Computed values

Compound & Symmetry & Functional & Result \\
\hline
Rb6OTe2 & P-3m1 & r2SCAN+rVV10 & hole eff. mass (ab plane) 20 m_e; effective mass of holes in the c direction 17 m_e \\
SrAgVTe3 & P21/m & r2SCAN+rVV10 & magnitude of the V spin magnetic moment with spin-orbit coupling 2.31 μ_B; net spin moment μ$_S$ from a spin-orbit calculation 2.14 μB per formula unit \\
Zn$_{22}$Zr & #227 & r2SCAN & ω$_p$ 3.60 eV; root-mean-square Fermi velocity 6.32 ×10⁵ m/s; ρ$_{0λ}$ product 26.4 ×10⁻¹⁶ Ω m² \\
Ta$_5$Si & #65 & r2SCAN & absorption cross section per unit volume of a small sphere in water from 400 to 700 nm 13 μm²/μm³; absorption cross section per unit volume of a small sphere in water from 700 to 1350 nm 3.8 μm²/μm³ \\
Sr$_2$SeO$_5$ & #107 & r2SCAN & band gap pressure coefficient 0.4 meV/GPa; calculated volumetric deformation potential of the energy gap -0.02 eV; calculated volume deformation potential of the minimum direct band gap -0.02 eV; K 61.9 GPa \\
HfKRbO$_3$ & #15 & r2SCAN & volume 19.1 Å³ per atom \\
Sr$_2$P$_3$ & #14 & r2SCAN+rVV10 & density of states effective mass for electrons 1.5 m_e; electron effective density of states (Nc) at 300 K 4.5e+19 per cm³; energy separation between the two lowest conduction bands 0.02 eV; hole effective mass m$_h$* 3.0 m_e; hole DOS effective mass 4.8 m_e; effective density of states for holes at T = 300 K 2.6e+20 per cm³ \\
Sc2RuZn & P4/mmm & r2SCAN & real part of the dielectric function at 633 nm 2.9; imaginary dielectric function ε$_2$(633 nm) 18 \\
PbLa$_2$Se & #141 & r2SCAN+rVV10 & reflectance at 450 nm 34 %; reflectance at 550 nm 36 %; reflectance at 633 nm 34 %; reflectance at 650 nm 34 % \\
SrPa2S6 & P-31m & r2SCAN+rVV10 & electron eff. mass (ab plane) 7.5 m_e; effective mass of electrons along the crystallographic c axis 15 m_e \\
BiAg$_6$Cl$_{12}$ & #148 & r2SCAN+rVV10 & formation energy -0.70 eV per atom \\
beta-UO2(SO4) & P21/c & r2SCAN & shortest S–O distance 1.47 Å; shortest U–O distance 1.75 Å \\
ErCo2Ge2 & I4/mmm & r2SCAN & interband contribution to ε$_2$ at 3 eV 11; interband contribution to ε$_2$ at 5 eV 8.8 \\
ordered LaGe$_{1.5}$Si$_{0.5}$ & #69 & r2SCAN & formation energy -0.69 eV per atom \\
Zr3CoGa & C2/m & r2SCAN & average Bader charge of Zr 1.06 e; average Bader charge of Co -1.72 e; average Bader charge of Ga -1.45 e \\
Er3Ir3Ga8 & Immm & r2SCAN & Er 5d orbital occupancy per atom 2.1; barycentre of the filled part of the Er 5d band referenced to the Fermi energy -2.86 eV; Ir 5d orbital occupancy per atom 8.0; barycentre of the filled part of the Ir 5d band referenced to the Fermi energy -2.96 eV; Ga 4s orbital occupancy per atom 1.0; barycentre of the filled part of the Ga 4s band referenced to the Fermi energy -7.15 eV \\